{"compound": "bare W(110) surface", "system": "reaction HfCl4 → HfCl3* + Cl* at a full inhibitor layer of (3-aminopropyl)triethoxysilane (bound by APTES → SiC7H18NO2* + C2H5O*; 1.3 per nm²), less one molecule per cell,, supercell area of 1.48 nm²", "method": "rev-vdW-DF2//r²SCAN+rVV10", "remark": "not checked against measurements", "E_TS − E(separated reactants) [eV]": -2.76, "activation barrier relative to the adsorbed state [eV]": 0.18, "transition-state destabilization by the inhibitor (positive if raised), inhibited minus uninhibited surface at their respective best sites [eV]": -0.14, "energy of the adsorbed products relative to the separated reactants [eV]": -2.82}
{"compound": "F-terminated amorphous SiO2 (4.1 F nm⁻²)", "system": "reaction RuCp2 → Ru(C5H5)* + C5H5* (opening one of the surface's Si-O bonds; RuCp2 = bis(cyclopentadienyl)ruthenium), supercell area of 1.45 nm²", "method": "r²SCAN+rVV10", "remark": "this method missed its lab check on barriers; one patch of a glass that a learned potential made; the slab has a lower form", "activation barrier relative to the adsorbed state [eV]": 3.41, "E_TS − E(separated reactants) [eV]": 2.79}
{"compound": "amorphous WO3 with 4.1 OH per nm² (a model of tungsten's native oxide)", "system": "HfCl4 adsorbed on a full inhibitor layer of butylphosphonic acid (bound by BuPO3H2 + OH* → PC4H10O3* + H2O; 1.4 per nm²), 1.46 nm² cell, gas at 10 Pa", "method": "transition-state theory on ωB97M-V//r²SCAN+rVV10", "remark": "not checked against measurements; one patch of a glass that a learned potential made; the adsorbed precursor has a lower state, perhaps behind a barrier; with estimated vibrations", "log10(equilibrium coverage) of the molecularly adsorbed species at 250 °C, as a fraction of sites and with reactions neglected": -1.9}
{"compound": "amorphous Si3N4 with 4.3 NH2 and 4.3 NH per nm²", "system": "reaction N-H* + Ni(dmap)2 → N-Ni(dmap)* + Hdmap (Ni(dmap)2 = bis(1-dimethylamino-2-propoxo)nickel), 2.33 nm² cell", "method": "optB88-vdW//r²SCAN+rVV10", "remark": "not checked against measurements; a structure isn't fully relaxed; its edge-sharing tetrahedra may be unusually reactive; one patch of a glass that a learned potential made; the slab has a lower form", "energy of the adsorbed products relative to the separated reactants [eV]": -0.27, "gaseous product desorption energy [eV]": 0.98}
{"compound": "amorphous HfO2 with 6.7 OH per nm²", "system": "reaction [C4H9S]* + HfCp(OMe)3 → OMe* + [C4H9S]Hf(C5H5)(OMe)2 (HfCp(OMe)3 = (cyclopentadienyl)trimethoxohafnium) at a full inhibitor layer of butanethiol (bound by BuSH + OH* → C4H9S* + H2O; 3.3 per nm²), less one molecule per cell,, 1.19 nm² cell", "method": "optB88-vdW//r²SCAN+rVV10", "remark": "not checked against measurements; one patch of a glass that a learned potential made", "E(separated products) − E(separated reactants) [eV]": 1.35}
{"compound": "bare Mo(110) surface", "system": "MoO2Cl2 adsorbed on a full inhibitor layer of butyltrihydroxysilane (bound by Si(nBu)(OH)3 → SiC4H11O3* + ½ H2; 5.2 per nm²), supercell area of 1.54 nm²", "method": "optB88-vdW//r²SCAN+rVV10", "remark": "not checked against measurements; includes a rearrangement of the surface; the adsorbed precursor is ionized, so this holds only at about one per cell; the reference layer relaxed to a lower form", "non-dissociative adsorption energy (negative if bound) [eV]": -0.99}
{"compound": "Cu2O(100) with 5.6 bridging OH per nm² (a model of copper's native oxide), carrying the product of O-H* + Ru(EtCp)(dmpd) → O-Ru(EtCp)* + Hdmpd", "system": "reaction Ru(EtCp)* + H2 → RuH(EtCp)* + H* (with that H on an atom that held the fragment), 1.43 nm² cell", "method": "HSE06-D3(BJ)//r²SCAN+rVV10", "remark": "not checked against measurements; its electronic state is in doubt; the precursor's own reaction is doubtful", "activation barrier relative to the adsorbed state [eV]": 0.86}
{"compound": "bare TiN(100)", "system": "reaction [C4H7O2]* + MoO2Cl2 → Cl* + [C4H7O2]MoO2Cl* at a full inhibitor layer of butanoic acid (bound by nPrCOOH → C4H7O2* + ½ H2; 5.6 per nm²), less one molecule per cell,, 1.78 nm² cell", "method": "rev-vdW-DF2//r²SCAN+rVV10", "remark": "not checked against measurements; in the adsorbed product the ligand only bridges to the surface", "energy of the adsorbed products relative to the separated reactants [eV]": -1.49}
{"compound": "product state of O-H* + Mo(PhEt)2 → O-Mo(PhEt)(PhEt·H)* on a-Al2O3 at 7.2 OH nm⁻²", "system": "reaction Mo(PhEt)(PhEt·H)* + H2 → MoH(PhEt)* + PhEt·H2, 2.22 nm² periodic slab, gas held at 10 Pa", "method": "transition-state theory on rev-vdW-DF2//r²SCAN+rVV10", "remark": "not checked against measurements; a lower path may exist; a spin crossing wasn't calculated; a structure isn't fully relaxed; an unconfirmed saddle; its electronic state is in doubt; one patch of a glass that a learned potential made; the saddle may be that of another motion; the slab has a lower form; with estimated vibrations", "Arrhenius activation energy referenced to the adsorbed state at 250 °C [eV]": 1.44, "log10 of the rate constant from the adsorbed state in s⁻¹ at 250 °C": -2.0, "log10 of the reverse rate constant in s⁻¹ at 250 °C": 8.6, "decadic logarithm of the reaction probability per incident molecule at 250 °C": -14.9}
{"compound": "hydroxylated hexagonal La2O3(0001), with 10.0 OH per nm²", "system": "reaction [C4H9S]* + MoO2Cl2 → Cl* + [C4H9S]MoO2Cl at a full inhibitor layer of butanethiol (bound by BuSH + OH* → C4H9S* + H2O; 5.8 per nm²), less one molecule per cell,, 1.20 nm² cell", "method": "rev-vdW-DF2//r²SCAN+rVV10", "remark": "not checked against measurements; other bonds change too; the slab has a lower form; the surface has many forms, and lower ones may exist", "E(separated products) − E(separated reactants) [eV]": -0.19}
{"compound": "H-passivated Si(100)-2×1 with each dimer atom bonded to one H", "system": "reaction Hf(MeCp)2Me(OMe) → Hf(MeCp)2(OMe)* + Me* (opening one of the surface's Si-Si bonds; Hf(MeCp)2Me(OMe) = methoxo(methyl)bis(methylcyclopentadienyl)hafnium), 1.18 nm² periodic slab, gas held at 10 Pa", "method": "transition-state theory on HSE06-D3(BJ)//r²SCAN+rVV10", "remark": "r2SCAN+rVV10 missed its lab check on sticking probabilities; from a constrained structure, not a true saddle; with estimated vibrations", "log10 of the rate constant from the adsorbed state in s⁻¹ at 250 °C": -2.1}
{"compound": "bare Ru(0001) surface", "system": "reaction HfCp2Me2 → C12H15Hf* + H* (by C-H scission; HfCp2Me2 = bis(cyclopentadienyl)dimethylhafnium) at a full inhibitor layer of (dimethylamino)trimethylsilane (bound by SiMe3(NMe2) → SiC5H14N* + ½ H2; 1.9 per nm²), less one molecule per cell,, supercell area of 1.57 nm²", "method": "r²SCAN+rVV10", "remark": "not checked against measurements; no path to this product was searched; the inhibitors move aside, over an unknown barrier", "energy of the adsorbed products relative to the separated reactants [eV]": -2.60}
{"compound": "bare TaN(100) (cubic, distorted)", "system": "reaction Ta(NMe2)5 → Ta(NMe2)4* + NMe2* (Ta(NMe2)5 = pentakis(dimethylamido)tantalum) at a full inhibitor layer of bis(dimethylamino)dimethylsilane (bound by SiMe2(NMe2)2 → SiC4H12N* + C2H6N*; 1.3 per nm²), less one molecule per cell,, supercell area of 1.54 nm²", "method": "rev-vdW-DF2//r²SCAN+rVV10", "remark": "not checked against measurements; from a constrained structure, not a true saddle; its electronic state is in doubt; the ideal slab's distortion is peculiar to this cell", "E_TS − E(separated reactants) [eV]": -1.36, "activation barrier relative to the adsorbed state [eV]": 0.04, "transition-state destabilization by the inhibitor (positive if raised), inhibited minus uninhibited surface at their respective best sites [eV]": 0.65}
{"compound": "amorphous MoO3 with 4.1 OH per nm² (a model of molybdenum's native oxide)", "system": "H2 adsorbed on a full inhibitor layer of butanethiol (bound by BuSH + OH* → C4H9S* + H2O; 4.1 per nm²), 1.46 nm² cell", "method": "r²SCAN+rVV10", "remark": "one patch of a glass that a learned potential made", "minimum interatomic distance between H of the adsorbed molecule and S of the substrate surface [angstrom]": 3.11, "net Bader charge of the adsorbed molecule [e]": 0.00}
{"compound": "bare Cu(111) surface", "system": "dicarbonyl(cyclopentadienyl)cobalt adsorbed on a full inhibitor layer of aniline (bound by aniline → C6H6N* + ½ H2; 5.4 per nm²), less one molecule per cell,, 1.48 nm² periodic slab, gas held at 10 Pa", "method": "transition-state theory on rev-vdW-DF2//r²SCAN+rVV10", "remark": "not checked against measurements; with estimated vibrations", "log10(equilibrium coverage) of the molecularly adsorbed species at 250 °C, as a fraction of sites and with reactions neglected": -10.2}
{"compound": "bare Co(0001) surface", "system": "reaction [C3H9O3Si]* + Ru(tmm)(CO)3 → [C3H9O3Si]Ru(tmm)(CO)2* + CO (Ru(tmm)(CO)3 = tricarbonyl(trimethylenemethane)ruthenium) at a full inhibitor layer of trimethoxy(propyl)silane (bound by Si(nPr)(OMe)3 → SiC6H15O3* + ½ H2; 1.4 per nm²), 1.47 nm² periodic slab, gas held at 10 Pa", "method": "transition-state theory on rev-vdW-DF2//r²SCAN+rVV10", "remark": "not checked against measurements; an upper limit; from a constrained structure, not a true saddle; the true top may be higher; with estimated vibrations", "log10 of the rate constant from the adsorbed state in s⁻¹ at 250 °C": -9.7}
{"compound": "bare Cu(111) surface versus a methylated amorphous SiO2 surface used to model SiOCH, with 2.8 Si-CH3 and 1.4 OH per nm²", "system": "initial uptake of bis(2,4-dimethylpentadienyl)ruthenium with no inhibitor, p_precursor = 10 Pa", "method": "transition-state theory on r²SCAN+rVV10 (no better than guessing on published processes)", "remark": "this method missed its lab check on sticking probabilities; first steps on ideal surfaces, not a film's selectivity; one patch of a glass that a learned potential made; the slab may have a lower form; this approach missed its lab check on selectivity; uptake on Cu(111) may be too high; uptake on SiOCH may be too low", "decadic logarithm of the uptake rate ratio r(Cu(111))/r(SiOCH) at 250 °C": 5.7, "decadic logarithm of the uptake rate ratio r(Cu(111))/r(SiOCH) at 350 °C": 4.8}
{"compound": "clean WC(0001) (W-terminated)", "system": "reaction Ru(tmm)(CO)3 → C7H5O3Ru* + H* (by C-H scission; Ru(tmm)(CO)3 = tricarbonyl(trimethylenemethane)ruthenium) at a full inhibitor layer of aniline (bound by aniline → C6H6N* + ½ H2; 3.4 per nm²), less one molecule per cell,, supercell area of 0.88 nm²", "method": "r²SCAN+rVV10", "remark": "not checked against measurements; the layer has a lower form", "E_TS − E(separated reactants) [eV]": -1.38, "activation barrier relative to the adsorbed state [eV]": 0.37, "transition-state destabilization by the inhibitor (positive if raised), inhibited minus uninhibited surface at their respective best sites [eV]": 4.30, "energy of the adsorbed products relative to the separated reactants [eV]": -2.58}
{"compound": "model of the native oxide film on cobalt, wurtzite CoO(0001) with bridging OH at a surface density of 5.7 nm⁻²", "system": "tetrakis(dimethylamido)hafnium adsorbed on a full inhibitor layer of ethanol (bound by EtOH + OH* → C2H5O* + H2O; 5.7 per nm²), supercell area of 1.40 nm²", "method": "rev-vdW-DF2//r²SCAN+rVV10", "remark": "not checked against measurements; this method nearly closes the oxide's gap", "non-dissociative adsorption energy (negative if bound) [eV]": -0.58}
{"compound": "hydroxylated rutile SnO2(110), with 4.7 terminal OH and 4.7 bridging OH per nm²", "system": "reaction O-H* + MoOCl4 → O-MoCl4(OH)*, supercell area of 1.29 nm²", "method": "HSE06-D3(BJ)//r²SCAN+rVV10", "remark": "not checked against measurements; other bonds change too; sensitive to the slab's thickness", "energy of the adsorbed products relative to the separated reactants [eV]": -0.54}
{"compound": "model Ru native oxide: disordered RuO2 overlayer on Ru(0001), 3.8 OH per nm²", "system": "reaction O-H* + Mo(NtBu)2(NMe2)2 → O-Mo(NtBu)(NHtBu)(NMe2)2* (Mo(NtBu)2(NMe2)2 = bis(tert-butylimido)bis(dimethylamido)molybdenum), supercell area of 1.57 nm²", "method": "RPBE//r²SCAN+rVV10", "remark": "r2SCAN+rVV10 missed its lab check on barriers; a structure isn't fully relaxed; its electronic state is in doubt; one patch of a glass that a learned potential made", "E_TS − E(separated reactants) [eV]": 0.87}
{"compound": "bare Rh(111) surface", "system": "reaction Ru(EtCp)2 → Ru(EtCp)* + EtCp* (Ru(EtCp)2 = bis(ethylcyclopentadienyl)ruthenium) at a full inhibitor layer of aniline (bound by aniline → C6H6N* + ½ H2; 3.0 per nm²), supercell area of 0.99 nm²", "method": "r²SCAN+rVV10", "remark": "not checked against measurements; a product has no bond to the surface, and might desorb; r2SCAN+rVV10's magnetism here may be an artefact; the inhibitors move aside, over an unknown barrier", "energy of the adsorbed products relative to the separated reactants [eV]": 1.59}
{"compound": "bare Pt(111) surface", "system": "MoO2Cl2 adsorbed on a full inhibitor layer of pyridine (bound by pyridine → C5H4N* + ½ H2; 4.2 per nm²), supercell area of 1.67 nm²", "method": "transition-state theory on optB88-vdW//r²SCAN+rVV10", "remark": "not checked against measurements; the adsorbed precursor is ionized, so this holds only at about one per cell; with estimated vibrations", "Arrhenius activation energy for molecular desorption (400 °C) [eV]": 0.90, "250 °C rate constant for desorption as the intact molecule, as log10(k/s⁻¹)": 7.7, "400 °C rate constant for desorption as the intact molecule, as log10(k/s⁻¹)": 9.7, "550 °C rate constant for desorption as the intact molecule, as log10(k/s⁻¹)": 10.9}
{"compound": "natively oxidised molybdenum (modelled by amorphous MoO3 with 4.1 OH per square nanometre) against amorphous SiO2 with 4.1 OH per square nanometre", "system": "initial uptake of dimethylbis(methylcyclopentadienyl)hafnium with no inhibitor, p_precursor = 10 Pa", "method": "transition-state theory on rev-vdW-DF2//r²SCAN+rVV10 (no better than guessing on published processes)", "remark": "this method missed its lab check on sticking probabilities; first steps on ideal surfaces, not a film's selectivity; one patch of a glass that a learned potential made; the slab has a lower form; this approach missed its lab check on selectivity; uptake on oxidised Mo is rough", "lg of the uptake rate on surface-oxidised Mo relative to that on SiO2, at 150 °C": 0.0, "lg of the uptake rate on surface-oxidised Mo relative to that on SiO2, at 250 °C": 0.1, "lg of the uptake rate on surface-oxidised Mo relative to that on SiO2, at 350 °C": 0.2}
{"compound": "bare (010) surface plane of NiSi (Pnma indexing, shortest cell edge along b)", "system": "reaction [C4H9S]* + Ru(tmm)(CO)3 → [C4H9S]Ru(tmm)(CO)2* + CO (Ru(tmm)(CO)3 = tricarbonyl(trimethylenemethane)ruthenium) at a full inhibitor layer of butanethiol (bound by BuSH → C4H9S* + H*; 4.4 per nm²), supercell area of 1.13 nm²", "method": "rev-vdW-DF2//r²SCAN+rVV10", "remark": "not checked against measurements; the slab has a lower form", "energy of the adsorbed products relative to the separated reactants [eV]": 1.53, "E(separated products) − E(separated reactants) [eV]": 2.19}